{"formula": "rutile TiO₂", "case": "point defect Wᵢ", "xc": "DD-RSH-CAM", "remark": "a lower state may be missing; spin-orbit coupling matters here, and is left out; less sure for a partly filled d or f shell; this method missed its lab check", "(+/0) thermodynamic transition level above the valence band edge [eV]": 3.66, "(+/0) thermodynamic transition level below the conduction band edge [eV]": 0.41}
{"formula": "diamond cubic Si", "case": "point defect Feᵢ, minimum-energy configuration at every charge state", "measured": "Si (Fd-3m): defect level above the valence band 0.4 eV (single crystal, for Fe, interstitial, donor)", "xc": "DD-r²SCAN", "(+/0) thermodynamic transition level above the valence band edge [eV]": 0.49, "pressure derivative of the (+1/0) level position above the valence-band maximum [meV/GPa]": -25, "pressure dependence of the (+1/0) level depth below E_C, d(E_C − E_T)/dP [meV/GPa]": 8}
{"formula": "2H-MoS2", "sg": "P63/mmc", "case": "Ge on Mo's site", "xc": "HSE06", "(0/-) thermodynamic transition level above the valence band edge [eV]": 0.25, "(0/-) thermodynamic transition level below the conduction band edge [eV]": 1.20, "(-/2-) thermodynamic transition level above the valence band edge [eV]": 0.84, "(-/2-) thermodynamic transition level below the conduction band edge [eV]": 0.61}
{"formula": "single interstitial Al atom in a-SiO₂", "case": "average of the lowest-energy sites of the cells", "xc": "r2SCAN", "remark": "not checked against measurements; a learned potential made the glass", "(3+/+) thermodynamic transition level above the valence band edge [eV]": 1.62, "(+/0) thermodynamic transition level above the valence band edge [eV]": 4.11}